crystal, case, theory, remark, log10 of the uptake rate ratio of Ru(0001) to SiOCH at 250 °C, log10 of the uptake rate ratio of Ru(0001) to SiOCH at 350 °C
"bare Ru(0001) vs. methylated a-SiO2 as a SiOCH model (2.8 nm⁻² Si-CH3, 1.4 nm⁻² OH)", "initial uptake of (2,4-dimethylpentadienyl)(ethylcyclopentadienyl)ruthenium after the inhibitor (dimethylamino)trimethylsilane (100 Pa; a layer with a one-molecule gap in each cell wherever it stays, which leaves SiOCH with none), p_precursor = 10 Pa", transition-state theory on r2SCAN+rVV10 (no better than guessing on published processes), "this method missed its lab check on sticking probabilities; first steps on ideal surfaces, not a film's selectivity; one patch of a glass that a learned potential made; the slab may have a lower form; this approach missed its lab check on selectivity; uptake on Ru(0001) may be too high; uptake on SiOCH may be too low", 11.0, 9.5